When an ordered monolayer of the aminosilane C10H12F5NSi (O-H* + R-SiMe2(NMe2) → O-SiMe2R* + HNMe2, R = pentafluorophenyl) on α-cristobalite SiO2(101) slab with a single-silanol surface coverage of 4.9 per nm² (2.45 molecules per square nanometre, with 2 in the computational cell) is calculated with rev-vdW-DF2 (remark: this kind of calculation missed its lab check; such tilts were far too large), the average angle between the molecular tails and the surface normal is 44 deg.
When the GeF4 crystal (molecular crystal, SG I-43m, 1 f.u./primitive cell) is calculated with rev-vdW-DF2 (remark: this method missed its lab check on differences between like compounds; this functional's sublimation energies depend on the pseudopotentials), the electronic energy change on sublimation (no vibrational terms) is 35.8 kJ mol⁻¹, the ΔH_sub(298 K) is 30.8 kJ mol⁻¹, the energy required to separate the crystal into isolated molecules frozen at their crystal geometry is 35.8 kJ mol⁻¹ and the energy change upon gas-phase geometry optimization of a molecule extracted from the crystal is 0.0 kJ mol⁻¹.
When rutile-structured TiO2 with 2 gallium substituted for titanium and 1 missing oxygen atom per 24 formula units (lowest arrangement found, stress-free, space group Amm2, the ideal rutile cell's axes a ≤ b, single domain at 0 K and fixed strain) is calculated with DFT (LDA) (remark: the same calculation in r2SCAN+rVV10 missed its lab check; functionals disagree over twofold along one direction; the cell is polar, so this may be a frozen ferroelectric's response; undoped rutile TiO2 comes out much too soft), the average static dielectric constant is 189, the total (electronic + ionic) dielectric constant along a is 130, the static relative permittivity along the b axis is 130 and the static εr along c is 306.
When the band of the antisymmetric C-H stretch of CH3 bonded to Si (6 modes per cell) at the reacting site after the step O-H* + SiMe3Cl → O-SiMe3* + HCl on hydroxylated α-Al2O3(0001) (15.3 bridging OH/nm²) (1.4 nm² per periodic cell) is calculated with DFT (PBEsol) (remark: the product may have lower forms), the d_avg of the bonds involved in the stretching mode is 1.104 Å.
We ran B3LYP-D4/C-PCM with 12 explicit outer waters on [Cu(C4H2O4)(H2O)3] in aqueous solution (square pyramidal, doublet, ligand bound by 2 carboxyl O; ligand, in any protonation state: maleate) and found that its Cu–O(ligand carboxyl) bond distance (mean) is 1.957 Å, its mean Cu–O(water) bond distance is 2.094 Å, its number of hydrogen bonds donated to outer-sphere water molecules is 5 and its number of hydrogen bonds accepted from outer-sphere water molecules is 6.
We ran DFT (PBEsol) on zincblende AlN with 45.8% Sc cation substitution (fully relaxed Al26Sc22N48 supercell, one special quasi-random structure) and found that its lattice parameter a is 4.590 Å.
We ran optB88-vdW//r2SCAN+rVV10 on the reaction [C5H9O2]* + Hf(NMe2)4 → NMe2* + [C5H9O2]Hf(NMe2)3* (Hf(NMe2)4 = tetrakis(dimethylamido)hafnium) at a full inhibitor layer of pivalic acid (bound by tBuCOOH + OH* → C5H9O2* + H2O; 3.3 per nm²), less one molecule per cell, on amorphous HfO2 with 6.7 OH per nm² (1.19 nm² cell) (remark: not checked against measurements; in the adsorbed product the ligand only bridges to the surface; one patch of a glass that a learned potential made) and found that its energy of the adsorbed products relative to the separated reactants is -0.77 eV.
When one impact of a neutral 25 eV Ar atom on (100)-oriented silicon with 13.5 × 10¹⁴ fluorine atoms/cm² added to its bare p(2×2) asymmetric-dimer surface (incident along the normal, on a line that passes 1.99 Å from F 0.9 Å above the top and 1.23 Å from F 0.2 Å below the top, slab at 0 K, depths below the host's highest atom, negative above it) is calculated with r2SCAN molecular dynamics (remark: one trajectory, not a mean), the change in potential energy ΔU at t = 311.6 fs is 12.58 eV.
We ran HSE06 (partly with r2SCAN force constants) + T-matrix and Boltzmann transport on an Al-on-Mg substitution (AlMg) in MgO [Fm-3m] (charge state +1, free-carrier scattering neglected, defect concentration 1 × 10²⁰ cm⁻³) (remark: the same calculation in r2SCAN missed its lab check on dopants that give free carriers; the defect's scattering is probably a little low) and found that its kL (T = 200 K) is 79.8 W m⁻¹ K⁻¹, its kL (T = 400 K) is 36.8 W m⁻¹ K⁻¹ and its kL (T = 600 K) is 23.3 W m⁻¹ K⁻¹.
When a Zn atom (bonded to 5 O at 1.95 to 2.16 Å) in amorphous indium zinc oxide with an atomic In:Zn ratio of 1:1 (pristine, quenched model 3) is calculated with DFT (r2SCAN) (remark: such values missed their lab check; a learned potential made the glass), the ⁶⁷Zn C_Q is 12.5 MHz and the electric-field-gradient (EFG) asymmetry η is 0.43.
We ran PBEsol on HSE06 geometries on a Si dangling bond (backed by two Ge and one O) with Sb in place of the Si (charge 0; at the Si0.75Ge0.25/SiO2 interface at the channel's lower face; nearest its centre are Sb at 0.0 Å, O at 2.0 Å and Ge at 2.6 Å) in a stack of HfO2/SiO2 gate stack on Si0.75Ge0.25(001) biaxially strained to Si (remark: atoms' shifts narrowly missed their lab check; one small model of the interface; the alloy is an ordered stand-in) and found that its defect-induced O 1s core-level binding-energy shift without final-state effects, for an individual atom 2.0 Å from the defect centre is -0.36 eV, its defect-induced initial-state Ge 2p binding-energy shift averaged over 2 atoms 2.6 Å from the defect center is 0.10 eV, its defect-induced Si 2p core-level binding-energy shift without final-state effects, for an individual atom 3.5 Å from the defect centre is -0.22 eV, its defect-induced O 1s core-level binding-energy shift without final-state effects, for an individual atom 3.8 Å from the defect centre is 0.06 eV, its defect-induced O 1s core-level binding-energy shift without final-state effects, for an individual atom 4.0 Å from the defect centre is 0.00 eV and its defect-induced Si 2p core-level binding-energy shift without final-state effects, for an individual atom 4.0 Å from the defect centre is -0.03 eV.
When the band of the antisymmetric Si-N stretch of NH bonded to two Si (mixed with the bend of SiH bonded to three N; bend of NH bonded to two Si; 9 modes per cell) on β-Si3N4(0001) with 6.0 Si-H and 6.0 NH per nm² (1.5 nm² cell) is calculated with r2SCAN+rVV10 (remark: such values missed their lab check in r2SCAN+rVV10), the ν̃_harm of the band's lowest-wavenumber component is 902 1/cm and the harmonic wavenumber of the highest mode in the band is 943 1/cm.
We ran r2SCAN+rVV10 on the perovskite modification of SrSnO3 ((111)-oriented film under +2% biaxial strain, space group P21/c) (remark: not checked against measurements) and found that its VBM O fraction is 0.95, its oxygen character of the conduction-band-edge states is 0.51 and its tin character of the conduction-band-edge states is 0.45.
We ran DFT (PBEsol) on antisite disorder in Mo3Al8 [C2/m] (long-range order parameter S = 0.01, with 1 fully ordered and 0 fully disordered) (remark: a cell changed shape, which a film might not allow) and found that its d_min(Mo–Mo) is 2.50 Å, its minimum Mo–Al nearest-neighbor distance is 2.58 Å and its d_min(Al–Al) is 2.61 Å.
When a two-atom system of uncharged P and Cl in free space (lowest-energy electronic solution found, interaction potential in units of the bare nucleus–nucleus Coulomb energy) is calculated with scalar-relativistic r2SCAN (remark: not checked against measurements), the screening function φ(0.15 Å) is 0.377, the screening function φ(0.2 Å) is 0.290, the screening function φ(0.25 Å) is 0.228, the screening function φ(0.3 Å) is 0.186, the screening function φ(0.35 Å) is 0.157 and the screening function φ(0.4 Å) is 0.131.
We ran DFT (r2SCAN) on dissolved Si in TiB2 [P6/mmm] (chemical potentials bounded by the elemental phases or spontaneous vacancy formation, competing compounds not considered) (remark: this method missed its lab check; may not be converged with the cell's size; this route is in doubt) and found that its activation energy for Ti-vacancy-mediated diffusion at equilibrium under Ti-rich conditions, referenced to the most stable site is 14.16 eV and its Q (V_Ti mechanism, equilibrium, B-rich, from the most stable site) is 5.92 eV.
We ran r2SCAN+rVV10 on wurtzite-type AlN with indium substituted on 16.7% of the cation sites (single-domain (0001) epitaxial film, +3% biaxial strain, alloy modeled by one Al40In8N48 SQS) (remark: not checked against measurements) and found that its elastic modulus C11 is 316 GPa, its elastic modulus C12 is 96 GPa, its elastic modulus C13 is 102 GPa, its elastic modulus C33 is 284 GPa and its elastic modulus C44 is 112 GPa.
When the recoil ejection of F from the surface of Si0.5Ge0.5(100)-(2×1), with one H on each dimer atom, then modified (H replaced by F: 1.6 per nm²) (outermost F atom with 1 F-Si bond to the surface, recoil along the outward surface normal, 1.22 nm² cell, 0 K) is calculated with DFT (r2SCAN) (remark: Bader's method divides the host's own bonds unreliably), the average Bader charge on the bonded Si neighbours prior to recoil is 1.10 e.
We ran PBE0-D3(BJ)//ωB97X-D3(BJ) on gaseous W(C6H6)(CO)3 (name: (benzene)tricarbonyltungsten) (remark: not checked against measurements) and found that its vertical ionisation energy (VIE) is 7.43 eV, its IE_ad is 7.31 eV, its EA_adiab is 0.47 eV and its VDE (anion) is 1.08 eV.
We ran HISS on a lattice vacancy (VC) in diamond (C) (spin magnetic moments of 1 and 0 μB in charge states +1 and 0, respectively) (remark: the spin is unsure; may be a broken-symmetry spin state; this method missed its lab check) and found that its ε(0/1+) − Ev is 0.72 eV and its Ec − ε(0/1+) is 5.30 eV.
We ran r2SCAN+rVV10//rev-vdW-DF2 on the reaction Ru(acac)2(CO)* → Ru(acac)(CO)* + acac* on Ru(0001) (acac: acetylacetonate) (remark: the same calculation in rev-vdW-DF2 missed its lab check) and found that its transition-state energy relative to the adsorbed reactant is 0.55 eV.
We ran r2SCAN with semicore states on an O atom (bonded to 3 Ga at 1.81 to 1.90 Å) in amorphous phase of In-Ga-Zn-O with 1:4:1 cation stoichiometry (pristine, quenched model 2) (remark: such values missed their lab check; a learned potential made the glass) and found that its ¹⁷O quadrupole coupling constant (C_Q) is 5.49 MHz.
We ran DFT (r2SCAN) on an O atom (bonded to 4 Zn at 1.95 to 2.03 Å) in amorphous indium zinc oxide with an atomic In:Zn ratio of 1:2 (pristine, quenched model 2) (remark: such values missed their lab check; a learned potential made the glass) and found that its ¹⁷O quadrupole coupling constant (C_Q) is 2.39 MHz and its electric-field-gradient (EFG) asymmetry η is 0.44.
When a Ru-on-Nb substitution (RuNb) in NbAl3 [I4/mmm] (D0₂₂ phase) is calculated with DFT (r2SCAN), the relaxation volume in a 256-site supercell is -5.7 Å^3, the shortest defect–Al distance is 2.60 Å, the Ru defect-atom offset from the site center, Δr is 0.10 Å and the Bader charge on the Ru point-defect atom is -2.56 e.
When the MoN(0001)/w-Ga0.67Sc0.33N(0001)/MoN(0001) junction in short circuit with N termination of both electrodes (abrupt-interface single-domain slab with 8 cation planes, minority cations forming ordered zigzag chains, film lattice imposed in plane on NiAs-type MoN) is calculated with r2SCAN+rVV10 (remark: not checked against measurements; an electrode reconstructed), the zero-field Pz of the mid-film structure (layered hexagonal reference) is 113.5 μC cm⁻², the electric flux density D at mid-thickness of the film is 112.8 μC cm⁻² and the mid-film ε⊥ (vs. bulk clamped to the film's in-plane lattice) is 0.0 %.
We ran HSE06 ΔSCF on r2SCAN geometries on the O atom (of those within 4 Å) whose 1s level changes most at an O vacancy (charge +2) in amorphous gallium zinc oxide with an atomic Ga:Zn ratio of 2:1 (remark: not checked against measurements; a learned potential made the glass; without the cell's charged background, about 0.2 eV higher per unit of positive charge; some sites include a lasting rearrangement of the glass) and found that its site-averaged O 1s CLS (6 sites, site BE minus mean O BE in the defect-free film) is 0.36 eV, its shift in O 1s core-electron binding energy (ΔCEBE) from the O average of the film without defects, minimum of 6 sites is 0.01 eV and its highest of 6 site-resolved oxygen 1s binding-energy shifts, with the oxygen mean in the defect-free film taken as zero is 1.12 eV.
When the H-elimination step cyclo[C(CCH)CCHCHCH]* → cyclo[C(CC)CCHCHCH]* + H* on a CoAl(110) slab with Al/Co termination is calculated with harmonic transition-state theory on r2SCAN+rVV10//rev-vdW-DF2 (remark: the same calculation in rev-vdW-DF2 missed its lab check on barriers; the slab's lower magnetic state isn't used), the decadic logarithm of the forward rate coefficient in s⁻¹ at 200 °C is 3.2, the decadic logarithm of the forward rate coefficient in s⁻¹ at 300 °C is 5.0, the decadic logarithm of the forward rate coefficient in s⁻¹ at 400 °C is 6.3 and the log10 of the reverse reaction rate per site in s⁻¹ at unit coverages and 300 °C is 4.8.
We ran r2SCAN-D4//ωB97X-D3(BJ) on the reaction TiClBr2(g) + e⁻ → TiClBr(g) + Br⁻(g) (remark: not checked against measurements) and found that its 0 K thermochemical threshold energy is 0.71 eV.
When Ge on As's site in zinc-blende GaAs [F-43m] (charge -1, no free-carrier scattering, 1e20 defects/cm³) is calculated with HSE06 (partly with r2SCAN force constants) + T-matrix and Boltzmann transport (remark: the same calculation in r2SCAN missed its lab check on dopants that give free carriers; the defect's scattering is probably a little low; the change in the bonds probably reaches beyond the atoms calculated), the 300 K lattice thermal conductivity with phonon MFPs boundary-limited to 20 nm is 7.05 W m⁻¹ K⁻¹, the 300 K lattice thermal conductivity with phonon MFPs boundary-limited to 100 nm is 16.1 W m⁻¹ K⁻¹ and the 300 K lattice thermal conductivity with phonon MFPs boundary-limited to 1000 nm is 30.8 W m⁻¹ K⁻¹.
When an adlayer of NH2 on Mo(110) (1.12 nm² cell) is calculated with RPBE//rev-vdW-DF2, the average formation energy per adsorbate at a coverage of 0.9 nm⁻², relative to gas-phase NH3 and H2 is -0.73 eV, the average formation energy per adsorbate at a coverage of 3.6 nm⁻², relative to gas-phase NH3 and H2 is -0.71 eV, the average formation energy per adsorbate at a coverage of 5.3 nm⁻², relative to gas-phase NH3 and H2 is -0.70 eV, the average formation energy per adsorbate at a coverage of 7.1 nm⁻², relative to gas-phase NH3 and H2 is -0.68 eV, the average formation energy per adsorbate at a coverage of 8.0 nm⁻², relative to gas-phase NH3 and H2 is -0.58 eV and the average formation energy per adsorbate at a coverage of 8.9 nm⁻², relative to gas-phase NH3 and H2 is -0.49 eV.
When an In atom (bonded to 6 O at 2.15 to 2.26 Å) in amorphous phase of In-Ga-Zn-O with 4:1:1 cation stoichiometry (pristine, quenched model 2) is calculated with HSE06 on r2SCAN geometries (remark: such values missed their lab check, which had only other elements; a learned potential made the glass), the quadrupole coupling constant C_Q of ¹¹⁵In is 210 MHz.
When a Fe-on-Ti substitution (FeTi) in anatase TiO2 [I41/amd] is calculated with r2SCAN with HSE06 band edges (remark: a further charge may be stable; this method missed its lab check), the highest stable charge q is 1 e.